Computed values

## the reaction Al(CH3)2BrCl* + TaBr4* → Ta(CH3)Br4* + Al(CH3)BrCl* on Al-terminated Al3Ta(110)
harmonic transition-state theory on rev-vdW-DF2 results
remark: this method missed its lab check on barriers; only an estimate, as no saddle converged
log10 of the forward rate coefficient in s⁻¹ per surface site at 200 °C, for unit coverages of the reactants: -7.6
log10 of the forward rate coefficient in s⁻¹ per surface site at 300 °C, for unit coverages of the reactants: -4.2
log10 of the forward rate coefficient in s⁻¹ per surface site at 400 °C, for unit coverages of the reactants: -1.7
log10 of the reverse rate constant in s⁻¹ at 300 °C, per site at unit coverages: 0.9

## a-InGaZnO4 model prepared by cooling at 270 K/ps, Ga atom (bonded to 4 O; 3.86 Å from the defect) at interstitial H (charge +1; as a hydroxyl; nearest metals Zn at 2.3 Å, Zn at 2.4 Å, Ga at 2.5 Å, Ga at 2.8 Å and In at 3.2 Å)
HSE06 on r2SCAN geometries results
remark: such values missed their lab check; a learned potential made the glass
⁷¹Ga QCC (C_Q): 11.9 MHz